When ZnTl$_{2}$SiTe$_{4}$ in I$\bar{4}$2m, No. 121 (temperature: 600, bands: hse06, carriers: holes, doping: 19) is calculated with phonons at Γ and the response to a field (r²SCAN), the total (electronic + ionic) dielectric constant passed to AMSET is 32.4 and the effective POP energy is 8 meV.